{"compound": "bare Co(0001)", "system": "ordered monolayer of the alkyne C14H26 (R-C≡CH → RCC* + ½ H2, R = dodecyl), 5.44 molecules per nm², 2 per cell", "method": "rev-vdW-DF2", "remark": "not checked against measurements; uncertain by about 0.2 μB", "change in the ferromagnetic slab's spin moment on coating [μB per molecule]": -1.6}
{"compound": "gaseous iPr-fmd⁻", "system": "singlet, anion of: the neutral radical of the N,N'-diisopropylformamidinato ligand", "method": "ωB97X-D3(BJ)", "shortest C-H bond length [Å]": 1.100, "longest C-H bond length [Å]": 1.118, "shortest C-C bond length [Å]": 1.532, "longest C-C bond length [Å]": 1.537, "shortest C-N bond length [Å]": 1.317, "longest C-N bond length [Å]": 1.452}
{"compound": "amorphous In-Ga-Zn-O (In:Ga:Zn = 1:3:6)", "system": "Zn atom (bonded to 4 O; 2.71 Å from the defect) at interstitial H (charge -1; as a hydroxyl; nearest metals Zn at 2.4 Å, Zn at 2.4 Å, In at 2.6 Å, Zn at 2.7 Å and Zn at 2.7 Å)", "method": "HSE06 on r²SCAN geometries", "remark": "such values missed their lab check; a learned potential made the glass; metals trap two of the electrons, and in HSE06 such forms are almost never as stable as charge +1", "quadrupole coupling C_Q of ⁶⁷Zn [MHz]": -12.2}
{"compound": "4H-SiC(0001) with 1 ML of H (one atop each surface Si)", "system": "reaction Si-H* + MoOCl4 → Si-Cl* + MoHOCl3, surface cell area 0.98 nm²", "method": "rev-vdW-DF2//r²SCAN+rVV10", "remark": "not checked against measurements; on the hexagonally stacked one of this polytype's two terraces", "reaction energy (from the separated reactants to the adsorbed products) [eV]": -0.63, "reaction energy (from the separated reactants to the separated products) [eV]": -0.29, "desorption energy of the gaseous product [eV]": 0.33}